Task: estimate the PBEsol, from the optical spectrum result for La2BiO2 (I4/mmm) (wavelength: 633, thickness: 10).
Answer: Drude plasma frequency 4.08 eV

Q: What does DFT (r2SCAN) give for tetragonal YPt₂B₂C (#139)?
A: The density is 11.05 g/cm³, the E_compound − E_competing phases is 62 meV per atom, the atomization energy per atom is 6.61 eV/atom and the density of states at the Fermi level is 0.37 per eV per atom.

Q: What does r²SCAN+rVV10 give for orthorhombic Cd₂GaSbS₂ (#36)?
A: The ΔEf is -0.57 eV/atom.

Task: estimate the r²SCAN's bands fitted to HSE06's (with spin-orbit coupling) result for rhombohedral GeSbTe₃ (#148) (temperature: 600, bands: hse06, carriers: holes, doping: 19).
Answer: band gap used in the calculation (HSE06 with spin-orbit coupling) 0.60 eV